Simulation summary

Task: estimate the PBEsol result for ordered ZnS₀.₅Se₀.₅ (#115) (biaxially strained by -1.5% in the (100) plane).
Answer: lowest zone-centre optic mode frequency (negative when imaginary) 70.00 cm-1 and average ε_∞ 6.705

Task: estimate the r2SCAN+D3(BJ) result for ordered WS₁.₂Se₀.₈ (#8) (biaxially strained by -2.4% in the (001) plane).
Answer: electron effective mass m* 0.53 m0

Task: estimate the LAK result for Ti (Fm-3m).
Answer: electronic density of states near the Fermi level (within about 0.2 eV) 1.420 states/eV per atom and average band velocity magnitude at E_F 3.546 10⁵ m/s

Q: What does RPBE give for an atomically thin sheet of NbWS₄ (in-plane strain: +2.4%, biaxial)?
A: The electronic density of states near the Fermi level (within about 0.2 eV) is 0.418 states/eV per atom.

Q: What does vdW-DF-cx give for In₂NP (#164)?
A: The electronic density of states near the Fermi level (within about 0.2 eV) is 0.388 states/eV per atom and the average band velocity magnitude at E_F is 6.908 10⁵ m/s.

Q: What does PBEsol give for HfZrMo₂N₄ (#25) ((001)-plane biaxial strain: +2%, cell clamped out of plane)?
A: The electronic density of states near the Fermi level (within about 0.2 eV) is 0.326 states/eV per atom, the strain energy is 18.89 meV/atom and the ⟨σ_∥⟩ (tension positive) is 13.80 GPa.

Q: What does r2SCAN give for PbH₂GeO₄ (#122)?
A: The cell volume per atom is 11.7 Å3/atom.

Task: estimate the PBE result for Pb2TiSnO6 (Pmm2) (on the lattice of Ba2TiSnO6) (remark: without LO-TO splitting).
Answer: ω_max(Γ) 669 cm-1

Task: estimate the PBE result for TiYAl₂O₆ (#44).
Answer: isotropic shear modulus μ (Hill approximation) 72.68 GPa, polycrystalline Young's modulus (Hill) 192.5 GPa, largest single-site spin moment (m_max) 0.685 μB, VRH Poisson's ratio 0.325, longitudinal acoustic velocity (polycrystalline average) 7.672 km/s and polycrystalline transverse sound velocity 3.910 km/s

Q: What does LDA give for V2O2Se (I41md) (at 4.5 GPa)?
A: The magnetic moment is 0.50 μB per atom.

Q: What does r2SCAN+rVV10 give for Cd₃Ga₂SnO₈ (#8) (biaxially strained by -1.2% in the (001) plane) (remark: doubtful)?
A: The harmonic average of the effective mass of holes over crystal directions is 1.993 m0.

Task: estimate the PBE result for Mg₂BiSbN₄ (#119).
Answer: cell volume per atom 13.1 Å3/atom

Task: estimate the LDA result for Pb₂NbTiO₆ (#123) (biaxially strained by +2.4% in the (110) plane) (remark: doubtful).
Answer: strain energy 11.87 meV/atom

Task: estimate the PBEsol result for Na2Mg2CTe (Pmm2).
Answer: formation enthalpy 0.09 eV per atom

Task: estimate the PBE result for IrCo (#194) (biaxially strained by +3.6% in the (0001) plane) (remark: not the ground state).
Answer: lattice constant a 2.764 Å, length of lattice vector c 8.243 Å, mass per unit volume 15.30 g cm⁻³, avg. NN distance r_NN 2.606 Å, shortest Ir–neighbor distance in the first coordination shell 2.606 Å and longest Ir bond length in the first coordination shell 2.764 Å

Q: What does PBEsol give for Ga₃ScO₆ (#8) (at the lattice parameters of Ga₃AlO₆)?
A: The calculated direct band gap is 3.175 eV.

Task: estimate the GFN1-xTB (tight binding) result for ZrTi₃V₂N₆ (#25) (biaxially strained by -0.8% in the (001) plane).
Answer: strain energy 1.402 meV/atom and ⟨σ_∥⟩ (tension positive) -3.905 GPa

Q: What does PBEsol give for an atomically thin sheet of WSe₂?
A: The conduction band minimum below the vacuum level is 3.47 eV.

Task: estimate the HSE06@PBE result for CaAl₂HfO₆ (#44).
Answer: calculated direct band gap 6.053 eV

Task: estimate the r2SCAN result for MnVSi2 (P21) (remark: doubtful: it includes the strain energy of another functional's geometry).
Answer: formation enthalpy -0.34 eV per atom

Experimentally, ZnSe (F-43m) has a density of 5.27 g/cm³ (300 K).
Task: estimate the PBEsol result for ZnSe (P63mc).
Answer: mass per unit volume 5.339 g cm⁻³, avg. NN distance r_NN 2.442 Å, lattice constant a 3.987 Å, length of lattice vector c 26.08 Å and average of the 4 shortest interatomic distances from the Se site 2.443 Å

Q: What does LDA give for GaAl₃P₃As (#160)?
A: The lattice constant a is 3.876 Å, the length of lattice vector c is 37.99 Å, the mass per unit volume is 3.210 g cm⁻³, the avg. NN distance r_NN is 2.360 Å, the shortest Al–neighbor distance in the first coordination shell is 2.352 Å and the longest Al bond length in the first coordination shell is 2.438 Å.

Q: What does AM05 give for CoGe₂ (#64) (biaxially strained by +0.5% in the (001) plane)?
A: The electronic density of states near the Fermi level (within about 0.4 eV) is 0.420 states/eV per atom.

Task: estimate the r2SCAN result for an atomically thin sheet of ordered Mo₀.₅W₀.₅Se₂.
Answer: conduction band minimum below the vacuum level 3.87 eV